DFT results

With rev-vdW-DF2, we obtain for an ordered monolayer of the silanetriol C12H25F3O3Si (O-H* + R-Si(OH)3 → O-Si(OH)2R* + H2O, R = 12,12,12-trifluorododecyl) on 4H-SiC(0001):OH, with a 1:1 ratio of OH to top-layer Si atoms (4.07 molecules/nm², 1 per cell) (remark: this kind of calculation missed its lab check; on the hexagonally stacked one of this polytype's two terraces; the silanes aren't cross-linked) a height of the monolayer's topmost atom above that of the uncoated surface, excluding hydrogen atoms of 14.5 Å. Calculations on an ordered monolayer of the phosphonic acid C4H11O3P (R-PO(OH)2 → RPO3H* + H*, R = butyl, H* on a surface anion) on clean RuO$_2$(110) (5.1 molecules/nm², 2 per cell) with rev-vdW-DF2 (remark: this kind of calculation missed its lab check; r2SCAN+rVV10's magnetism here may be an artefact; not every molecule is bonded to the surface; a proton has passed between the heads, so the equation gives their average form; without spin, though the layer may be magnetic) yield a height of the monolayer's topmost atom above that of the uncoated surface, excluding hydrogen atoms of 7.4 Å. With rev-vdW-DF2, we obtain for an ordered monolayer of the sulfonic acid C18H38O3S (R-SO3H → RSO3* + H*, R = octadecyl, H* on a surface anion) on bare AlN(10-10) (2.59 molecules per nm², 2 per cell) (remark: this kind of calculation missed its lab check) a height of the monolayer's topmost atom above that of the uncoated surface, excluding hydrogen atoms of 13.9 Å.